crystal	space group	case	theory	result
tetragonal W2RuAl	I4/mmm	-	r2SCAN	resistivity times mean free path, ρλ (in the basal plane) 7.840 10⁻¹⁶ Ω m²; resistivity times mean free path, ρλ (along c) 12.22 10⁻¹⁶ Ω m²
body-centered cubic molybdenum	-	+3% uniaxial deformation along [001]	LDA	resistivity times mean free path, ρλ (in the basal plane) 6.080 10⁻¹⁶ Ω m²; resistivity times mean free path, ρλ (along c) 6.105 10⁻¹⁶ Ω m²
tetragonal Au2CuAl	P4/mmm	at the lattice parameters of Pt2CuAl	r2SCAN	resistivity times mean free path, ρλ (in the basal plane) 7.981 10⁻¹⁶ Ω m²; resistivity times mean free path, ρλ (along c) 8.093 10⁻¹⁶ Ω m²
rhombohedral vanadium hemicarbide	R-3m	-	PBEsol	resistivity times mean free path, ρλ (in the basal plane) 10.29 10⁻¹⁶ Ω m²; resistivity times mean free path, ρλ (along c) 7.880 10⁻¹⁶ Ω m²
hexagonal Ba2Zn3Si	P-6m2	-	PBEsol	resistivity times mean free path, ρλ (in the basal plane) 16.29 10⁻¹⁶ Ω m²; Poisson's ratio (Hill average) 0.340; longitudinal speed of sound in a polycrystal 3.398 km/s; transverse speed of sound in a polycrystal 1.673 km/s; elastic Debye temperature 187.6 K
rhombohedral La2Rh3Pt	R-3m	-	PBEsol	resistivity times mean free path, ρλ (in the basal plane) 15.71 10⁻¹⁶ Ω m²; resistivity times mean free path, ρλ (along c) 14.88 10⁻¹⁶ Ω m²; Poisson's ratio (Hill average) 0.342; longitudinal speed of sound in a polycrystal 4.449 km/s; transverse speed of sound in a polycrystal 2.179 km/s; elastic Debye temperature 275.9 K
tetragonal MoAgNi2	I-4m2	-	r2SCAN	resistivity times mean free path, ρλ (in the basal plane) 9.449 10⁻¹⁶ Ω m²; resistivity times mean free path, ρλ (along c) 29.31 10⁻¹⁶ Ω m²
hexagonal TiPdSi	P63mc	-	PBEsol	resistivity times mean free path, ρλ (in the basal plane) 29.52 10⁻¹⁶ Ω m²; resistivity times mean free path, ρλ (along c) 29.78 10⁻¹⁶ Ω m²; Poisson's ratio (Hill average) 0.311; longitudinal speed of sound in a polycrystal 6.142 km/s; transverse speed of sound in a polycrystal 3.216 km/s; elastic Debye temperature 435.9 K
Ta2Zr2Ru	I4/mmm	-	PBEsol	resistivity times mean free path, ρλ (in the basal plane) 7.486 10⁻¹⁶ Ω m²; resistivity times mean free path, ρλ (along c) 20.64 10⁻¹⁶ Ω m²; Poisson's ratio (Hill average) 0.349; longitudinal speed of sound in a polycrystal 3.984 km/s; transverse speed of sound in a polycrystal 1.917 km/s; elastic Debye temperature 242.7 K
tetragonal SrCuSn	P4/nmm	-	PBEsol	resistivity times mean free path, ρλ (in the basal plane) 12.62 10⁻¹⁶ Ω m²; resistivity times mean free path, ρλ (along c) 104.6 10⁻¹⁶ Ω m²; Poisson's ratio (Hill average) 0.276; longitudinal speed of sound in a polycrystal 3.667 km/s; transverse speed of sound in a polycrystal 2.039 km/s; elastic Debye temperature 231.0 K
tetragonal TiRh2Ga	P4/mmm	-	r2SCAN	resistivity times mean free path, ρλ (in the basal plane) 13.64 10⁻¹⁶ Ω m²; resistivity times mean free path, ρλ (along c) 7.523 10⁻¹⁶ Ω m²
rhombohedral WZrC2	R-3m	-	PBEsol	resistivity times mean free path, ρλ (in the basal plane) 11.28 10⁻¹⁶ Ω m²; resistivity times mean free path, ρλ (along c) 13.84 10⁻¹⁶ Ω m²
rhombohedral Ti2InN	R3m	-	r2SCAN	resistivity times mean free path, ρλ (in the basal plane) 14.86 10⁻¹⁶ Ω m²; resistivity times mean free path, ρλ (along c) 19.72 10⁻¹⁶ Ω m²
tetragonal Ag2AuCu	P4/mmm	-	r2SCAN	resistivity times mean free path, ρλ (in the basal plane) 8.273 10⁻¹⁶ Ω m²; resistivity times mean free path, ρλ (along c) 9.460 10⁻¹⁶ Ω m²
Sn2AsSe	R-3m	-	r2SCAN	resistivity times mean free path, ρλ (in the basal plane) 10.93 10⁻¹⁶ Ω m²; resistivity times mean free path, ρλ (along c) 13.19 10⁻¹⁶ Ω m²
tetragonal ZrAu	P4/nmm	-	PBEsol	resistivity times mean free path, ρλ (in the basal plane) 11.75 10⁻¹⁶ Ω m²; resistivity times mean free path, ρλ (along c) 16.65 10⁻¹⁶ Ω m²